Crystal; System; Theory; Remark; Energy relative to AcB CaB stacking [meV per unit cell]; Interlayer separation measured between the facing planes of atoms [Å]
bilayer of HfSSe (S-Hf-Se from the bottom) on HfSSe (Se-Hf-S from the bottom) in AcB BcA stacking; stacking written from the bottom layer up, anion sites capitalized; r2SCAN+rVV10; not checked against measurements; 63.35; 3.603